First-principles data

| compound | case | method | remark | charge state stable throughout the band gap of ZnO [e] |
|---|---|---|---|---|
| interstitial H near the interface of amorphous Al2O3 on ZnO(11-20) | 1.9 Å into the amorphous Al2O3 from interface 1, bonded to 1 O at charge +1, bonded to 1 Al at charge -1 | DFT (r2SCAN) | one site in one model; shallow levels aren't counted | 1 |